Q: What does r²SCAN give for a thin film exposing the (010) face of Al₂Ba₃Si₂ (ca. 10 Å thick)?
A: The workfunction is 2.78 eV.

Q: What does GGA-PBE give for the (1 1 0) facet of tetragonal IrRu (space group P4/mmm, tetragonal) (d_slab = 9.6 Å)?
A: The workfunction is 5.22 eV.